DFT results

optB88-vdW//rev-vdW-DF2 predicts that the surface reaction CH$_{3}$N(C)CH$_{2}$_ads → CH$_{3}$N(C)CH_ads + H_ads on single-crystal Co(0001) (remark: the same calculation in rev-vdW-DF2 missed its lab check) has an energy barrier for the surface reaction from the adsorbed initial state of 0.61 eV. r2SCAN with semicore states predicts that an In atom (bonded to 6 O at 2.05 to 2.50 Å) in glassy InGaZnO$_{4}$ (defect-free, melt-quenched sample 4) (remark: such values missed their lab check, which had only other elements; a learned potential made the glass) has a quadrupole coupling constant C_Q of ¹¹⁵In of -130 MHz. HISS gives V_N near the SiO$_{2}$/Si$_{3}$N$_{4}$ interface (at a depth of 1.1 Å in amorphous Si$_{3}$N$_{4}$ from interface 2, 3-fold coordinated by Si) (remark: one site in one model; shallow levels aren't counted; the defect moves or rebonds away from this site) a stable charge state at the a-Si$_{3}$N$_{4}$ VBM of 1 e and a stable charge state at the CBM of amorphous Si$_{3}$N$_{4}$ of -1 e. DFT-r2SCAN gives the Σ7 (321) twin boundary in B20 CoSi (remark: not checked against measurements; r2SCAN probably overstates its magnetism) a work of separation relative to the crystal's relaxed free surfaces of 3.21 J/m^2. B2GP-PLYP-D3(BJ)//ωB97X-D3(BJ) gives gaseous SiMe2(SiH3) (name: dimethyl(silyl)silicon) (remark: not checked against measurements) a vertical ionization potential of 7.31 eV, an adiabatic ionisation potential (AIP) of 6.46 eV, an electron affinity at the fixed neutral geometry of 0.62 eV, an AEA of 1.26 eV and a vertical detachment energy of the anion of 1.85 eV. LAK ΔSCF on r2SCAN geometries predicts that a Si atom (bonded to 4 O at 1.60 to 1.63 Å; 5.5 Å into the amorphous SiO2 from the electrode's outer plane) in a stack of a-SiO$_{2}$ between two Ru(0001) contacts (1.1 extra O/nm²) (remark: atoms' shifts narrowly missed their lab check; one small model of the interface; the shift's zero is unsure by a few tenths of an eV; the frozen core made Si's shifts 12% too large in test molecules) has a Si 2p binding energy shift relative to the average in amorphous SiO$_{2}$ at 3 to 5.5 Å from the metal of -0.16 eV. ωB97X-D3(BJ) gives gaseous AsOI⁺ (doublet, cation of: iodooxoarsenic) a Hirshfeld charge q(As) of 0.74 e, a Hirshfeld charge q(O) of -0.21 e, a Hirshfeld charge q(I) of 0.47 e, an unpaired spin population on arsenic from Hirshfeld analysis of 0.00, an unpaired spin population on oxygen from Hirshfeld analysis of 0.01 and an unpaired spin population on iodine from Hirshfeld analysis of 0.98. PBE0-D3(BJ)//ωB97X-D3(BJ) gives the gas-phase dissociative electron attachment e⁻ + SiEt(OMe)2 → SiEt(OMe) + OCH3⁻ (remark: not checked against measurements) a thermodynamic threshold energy at 0 K of 1.94 eV. PBE0-D3(BJ)/SMD//B3LYP-D4 predicts that the aqueous cleavage of the Si-Si bond of SiH2(OH)-SiH2BH3⁻ (a cluster model of boron-doped silicon) by water (extra explicit H2O: 3, medium: pure water, path: associative, not the lowest found) (remark: this method missed its lab check) has an effective activation Gibbs energy at 25 °C (maximum rise above the lowest preceding minimum, reactants included) of 167.9 kJ/mol. DFT-r2SCAN gives a Ga atom (bonded to 4 O; 3.39 Å from the defect) at interstitial H (charge +1; as a hydroxyl; nearest metals Zn at 2.4 Å, Ga at 2.5 Å, In at 2.7 Å, Zn at 2.8 Å and Ga at 3.1 Å) in amorphous In-Ga-Zn oxide (In:Ga:Zn = 2:1:1) (remark: such values missed their lab check; a learned potential made the glass) a C_Q(⁷¹Ga) of 23.2 MHz and a quadrupolar asymmetry parameter η$_{Q}$ of 0.65. HSE06 ΔSCF on r2SCAN+rVV10 geometries predicts that a C atom (in C6H16HfN2; bonded to 3 H and N; C-N 1.47 Å) of the adsorbed product of the step O-H* + O-Hf(NEtMe)3* → (O)2Hf(NEtMe)2* + HNEtMe (earlier: Hf(NEtMe)4 binds at O-H and loses NEtMe as HNEtMe) on hydroxylated monoclinic HfO$_{2}$($\bar{1}$11) surface (2.3 terminal OH/nm², 2.3 bridging OH/nm²) (adsorption density 0.76 nm⁻²) (remark: its lab check passed, but had no case like this; the product may have lower forms) has a C 1s core ionization energy (relative to the vacuum level of the surface with no adsorbate, calibrated using one experimental peak) of 289.82 eV. DFT-r2SCAN predicts that the asymmetric 48.6° grain boundary (2 -5 0)/(-14 -1 8) (Σ87) in bcc Mo has a radius of the largest sphere containing no nuclei of 2.31 Å. r2SCAN+rVV10 predicts that Sb adatom on free-standing 1L 1H-WS$_{2}$ with one V_W point defect (at its adsorption site) has a net atomic charge of Sb from Bader analysis of 1.19 e, a Hirshfeld spin moment of Sb of 0.08 μ_B, a net spin moment of 3 μ_B and a nearest-neighbour Sb–S distance of 2.42 Å. DFT-r2SCAN predicts that the antiphase boundary on (110) in ZnTe (F-43m) (after sliding sideways from the ideal structure) (remark: not checked against measurements) has a fault energy per unit area of 1190 mJ/m². LAK on r2SCAN geometries gives an O atom (bonded to 2 In and 1 Ga; 3.17 Å from the defect) at an O vacancy holding one H (charge +1; as H on metal; the missing O was bonded to 3 In; nearest metals In at 2.0 Å, In at 2.0 Å, In at 2.2 Å, Ga at 3.5 Å and Zn at 3.7 Å) in a-In–Ga–Zn–O with cation ratio In:Ga:Zn = 3:1:2 (remark: such values missed their lab check; a learned potential made the glass) a NQCC C_Q for ¹⁷O of 4.37 MHz. DD-RSH-CAM gives silicon at the selenium position in monoclinic arsenic triselenide (4e site, 2-fold As coordination, ⟨d⟩ = 2.43 Å) a nearest-neighbor Si-Se distance (charge state +2) of 2.26 Å, an off-center displacement of Si (charge state +2) of 1.71 Å, a nearest-neighbor Si-As distance (charge state 0) of 2.39 Å, an off-center displacement of Si (charge state 0) of 0.73 Å, a nearest-neighbor Si-Se distance (charge state -1) of 2.39 Å and an off-center displacement of Si (charge state -1) of 0.21 Å. r2SCAN molecular dynamics predicts that one impact of a neutral 25 eV Ar atom on clean Si(100) (p(2×2), buckled dimers) (perpendicular incidence, nominal impact point 0.1 Å from the topmost Si, incidence axis 0.10 Å from Si in the top layer and 1.82 Å from Si 1.4 Å below that layer, T$_{s}$ = 0 K, depth zero at the host's topmost atom and increasing into the bulk) (remark: one trajectory, not a mean) has an E$_{kin}$,slab(t = 1.2 fs) of 0.00 eV, an E$_{kin}$,slab(t = 7.1 fs) of 0.00 eV, an E$_{kin}$,slab(t = 13.1 fs) of 0.02 eV, an E$_{kin}$,slab(t = 19.2 fs) of 0.30 eV, an E$_{kin}$,slab(t = 26.4 fs) of 7.34 eV and an E$_{kin}$,slab(t = 28 fs) of 11.26 eV. r2SCAN-D4//ωB97X-D3(BJ) gives the gas-phase ion-pair formation e⁻ + ZrCl2 → ZrCl⁺ + Cl⁻ + e⁻ (remark: not checked against measurements) a thermodynamic threshold energy at 0 K of 8.38 eV. r2SCAN with semicore states gives a Zn atom (bonded to 4 O at 1.87 to 2.04 Å) in gallium zinc oxide (amorphous, 1 Ga per 5 Zn) (defect-free, melt-quenched sample 2) (remark: such values missed their lab check; a learned potential made the glass) a ⁶⁷Zn NQCC (C_Q) of -19.7 MHz. rev-vdW-DF2 predicts that AlH2(MeCp) adsorbed on Al/Sc-terminated Al3Sc(111) (remark: some starts fell apart, so it may be short-lived) has a shortest bond from adsorbate Al to surface Al of 2.76 Å, a d$_{min}$(Al–Sc), adsorbate Al to surface Sc of 2.86 Å, a d$_{min}$(H–Al), adsorbate H to surface Al of 1.74 Å, a d$_{min}$(H–Sc), adsorbate H to surface Sc of 1.99 Å, a longest intra-adsorbate Al-C bond length of 2.33 Å and a d$_{max}$(C-C) within the adsorbate of 1.50 Å. r2SCAN+rVV10 gives the etch step (*O)3SiCl + HF(g) + H2O(g) → (*O)3SiF + HCl(g) + H2O(g) (HF replacing Cl, with H2O as the proton's relay) on chlorine-covered α-cristobalite SiO$_{2}$(101) at 4.9 Cl atoms/nm² (A$_{cell}$ = 1.63 nm²) a highest occupied level of the slab relative to the vacuum level before reaction of -8.57 eV, a lowest unoccupied level of the slab relative to the vacuum level before reaction of -1.77 eV and a change in outward dipole moment per cell from the initial surface to the transition state of 0.43 e Å. a collision-limit estimate on CCSD(T)//PBE0-D3(BJ) predicts that the gas-phase reaction Ru(MeCp)(dmpd) → Ru(dmpd) + MeCp (dmpd: 2,4-dimethylpentadienyl) (remark: not checked against measurements) has a maximum possible log10 k∞ at 200 °C, k∞ in s⁻¹ of -39.2, a maximum possible log10 k∞ at 300 °C, k∞ in s⁻¹ of -28.6 and a maximum possible log10 k∞ at 400 °C, k∞ in s⁻¹ of -21.1. r2SCAN+rVV10 predicts that a C atom (bonded to 2 H and 2 C; C-C 1.49 to 1.52 Å) of gaseous 1-ethylcyclopentadiene (EtCpH) (free gas-phase molecule) has an interatomic distance between bonded C and H atoms of 1.10 Å. scalar-relativistic r2SCAN gives the As + Ta system (two neutral atoms in free space) (lowest-energy spin-unrestricted solution found) an expectation value of the total spin-squared operator S² at r = 1.4 Å of 6.02, an expectation value of the total spin-squared operator S² at r = 1.5 Å of 6.02, an expectation value of the total spin-squared operator S² at r = 1.6 Å of 0.88, an expectation value of the total spin-squared operator S² at r = 1.8 Å of 0.85, an expectation value of the total spin-squared operator S² at r = 2 Å of 0.87 and an expectation value of the total spin-squared operator S² at r = 2.2 Å of 2.07. optB88-vdW//rev-vdW-DF2 predicts that N adatom overlayer on Al/Ir-terminated IrAl(110) (slab cell with a surface area of 1.02 nm²) (remark: not checked against measurements; the surface itself rearranges; at best metastable in rev-vdW-DF2) has a mean formation energy per adsorbate at 13.7 per nm², against N$_{2}$(g) of 0.54 eV. ωB97M-V//ωB97X-D3(BJ) gives the gas-phase dissociative electron attachment e⁻ + InMe(nBu) → In(nBu) + CH3⁻ (remark: not checked against measurements) a thermodynamic threshold energy at 0 K of 1.13 eV. ωB97M-V//PBE0-D3(BJ) gives the gas-phase reaction Zr(CH3)2Cp2 → Zr(CH2)Cp2 + CH4 (remark: this method missed its lab check on main-group barriers) a ΔH‡_298 (single step) of 171.5 kJ/mol. transition-state theory on ωB97M-V//r2SCAN+rVV10 predicts that the reaction [C2H3O2]* + HfCl4 → Cl* + [C2H3O2]HfCl3* at a full inhibitor layer of acetic acid (bound by AcOH + OH* → C2H3O2* + H2O; 4.1 per nm²) on a-MoO$_{3}$ surface (4.1 OH nm⁻²) representing the native oxide of molybdenum (1.46 nm² surface unit cell, gas-phase pressure of 10 Pa) (remark: not checked against measurements; a lower path may exist; a structure isn't fully relaxed; from a constrained structure, not a true saddle; one patch of a glass that a learned potential made; other bonds change too; the reference layer relaxed to a lower form; with estimated vibrations) has an Arrhenius activation energy E$_{a}$ with the adsorbed state as initial state, T = 250 °C of 0.86 eV, a lg(k/s⁻¹) for the reaction starting from the adsorbed state, 250 °C of 4.8 and a log10 of the gross forward rate per site in s⁻¹ at 250 °C, not corrected for the reverse reaction of 3.4. RPBE//rev-vdW-DF2 gives the reaction dmap* → CH3N(CH2)CH2CH(CH3)O* + H* on Ni(111) (dmap: 1-dimethylamino-2-propoxide) (remark: not checked against measurements) a reaction energy with each species adsorbed separately of 0.28 eV. ωB97M-V/SMD//B3LYP-D4 with no outer waters predicts that the aqueous [Hf(C$_{5}$H$_{7}$O$_{2}$)(OH)(H$_{2}$O)$_{4}$]²⁺ ion (pentagonal bipyramidal, singlet, ligand bound by 2 carbonyl O; ligand, in any protonation state: acetylacetonate) has a lowest Wiberg bond order from Hf to the ligand's carbonyl O of 0.53, a highest Wiberg bond order from Hf to the ligand's carbonyl O of 0.55, a Hf-OH bond order (Wiberg) of 1.07, a lowest Hf–O(H2O) WBI of 0.34 and a max. WBI(Hf–OH2) of 0.38. LAK on r2SCAN geometries gives β-Ga2O3 (C2/m) with S on 2.78% of the O sites (1.6×10²¹ cm⁻³) (periodic array of neutral dopants, site beside 3 Ga (1 of them tetrahedral), at the undoped r2SCAN lattice, no spin-orbit coupling) (remark: not checked against measurements) an electron–dopant scattering potential (rms matrix element × cell volume) for states 0.67 Å⁻¹ apart and 1.21 eV from the band edge of 17 eV Å³. TASK on r2SCAN+rVV10 geometries gives 2H-WSe$_{2}$:P (P63/mmc, [P] = 5.0×10²⁰ cm⁻³, 1.56% of Se sites) (layered bulk, neutral dopants in a periodic supercell, undoped r2SCAN+rVV10 lattice parameters, without SOC) (remark: not checked against measurements) an energy of the conduction valley at 0.25 of the way from K to H relative to the band edge (undoped host) of 0.096 eV, a change on doping in the energy of the conduction valley at 0.25 of the way from K to H relative to the band edge of -0.014 eV, a depth of the valence valley at K below the valence band edge (undoped host) of 0.222 eV and a change on doping in the depth of the valence valley at K below the valence band edge of 0.029 eV.